Computed values

Calculations on the reaction Al-O + H2O → Al-OH + H-O of one molecule with one Al-O bond in non-crystalline MgAl2O4 (attack on Al bonded to 4 O, cleaving one typical 1.78 Å bond to O that links 3 Al, at 112° and 117° to that bond) with r²SCAN on r²SCAN+rVV10 geometries (remark: the same calculation in r2SCAN+rVV10 missed its lab check on reaction energies; a learned potential made the glass; other bonds change too; the search is unsure in glasses with a metal; the attacked bond doesn't fully break) yield a reaction energy relative to the gas-phase molecule and the pristine glass (negative = exothermic) of 1.02 eV.